Br adatom on Mo(321) | rev-vdW-DF2 | nearest-neighbour Br_ads–Mo_surf distance 2.60 Å